Computed values

With rev-vdW-DF2, we obtain for MoSeTe (space group No. 186) a mean electron mass of 0.54 m_e.
Calculations on Na2TaNbO6 (space group R3) with WC yield a mean electron mass of 0.60 m_e.
Calculations on a two-dimensional (2D) nanosheet of CdCl$_2$ (space group No. 166) (3 monolayers) with rVV10 yield a mean electron mass of 0.37 m_e.
With LDA, we obtain for a two-dimensional (2D) nanosheet of Sn$_2$TiS$_6$ (space group No. 12) (1 ML) a mean electron mass of 0.63 m_e.
Calculations on Ga5P2As2Sb (space group Cm) with PBEsol yield a mean electron mass of 0.05 m_e.
Calculations on monoclinic SnGeSc₂Te₅ (space group Cm) with revPBE yield a mean electron mass of 1.16 m_e.
With r²SCAN+D3(BJ), we obtain for a two-dimensional (2D) nanosheet of BiSbS$_2$I$_2$ (space group No. 31) (2 monolayers) a mean electron mass of 0.34 m_e.
Calculations on Ga$_3$AlIn$_2$N$_6$ (space group No. 8) with PBE yield a mean electron mass of 0.12 m_e.
Calculations on AgCu$_3$Cl$_4$ (space group No. 215) with revPBE yield a mean electron mass of 0.29 m_e.
Calculations on ZnHgCdMgS$_4$ (space group No. 143) with PBEsol yield a mean electron mass of 0.13 m_e.
Calculations on Pb$_2$CdCl$_6$ (space group No. 162) with LDA yield a mean electron mass of 0.40 m_e.
With LDA, we obtain for FeLa$_2$ScO$_6$ (space group No. 148) (remark: not the ground state; doubtful) a mean electron mass of 1.61 m_e.
Calculations on perovskite MgGeO3 (space group Pnma) with LDA yield a mean electron mass of 0.39 m_e.
Calculations on LiBiO3 (space group R-3) with PBE yield a mean electron mass of 0.37 m_e.
Calculations on SnZrSi$_2$O$_8$ (space group No. 71) with RPBE yield a mean electron mass of 0.31 m_e.
Calculations on LuYO$_3$ (space group No. 161) with r²SCAN yield a mean electron mass of 0.47 m_e.
Calculations on Zn$_3$CdMg$_2$O$_6$ (space group No. 146) with PBEsol yield a mean electron mass of 0.20 m_e.
Calculations on Mg$_2$Cs$_2$Br$_3$I$_3$ (space group No. 187) with BLYP+D3 yield a mean electron mass of 0.29 m_e.
With r²SCAN, we obtain for Cs$_2$SiCl$_6$ (space group No. 225) a mean electron mass of 0.67 m_e.
With rev-vdW-DF2, we obtain for a sheet of BN (space group P-6m2) (4 layers) (remark: doubtful) a mean electron mass of 0.53 m_e.
Calculations on a two-dimensional (2D) nanosheet of Pt$_2$Sn$_2$S$_7$Se (space group No. 8) (1 ML) with optB88-vdW yield a mean electron mass of 0.60 m_e.
Calculations on Cd2Zn2SeTe3 (space group R3m) with PBE yield a mean electron mass of 0.06 m_e.
With PBE, we obtain for Cd$_5$SeTe$_4$ (space group No. 160) a mean electron mass of 0.07 m_e.
With r²SCAN+D3(BJ), we obtain for Sn$_3$GeSe$_8$ (space group No. 10) (remark: doubtful) a mean electron mass of 0.37 m_e.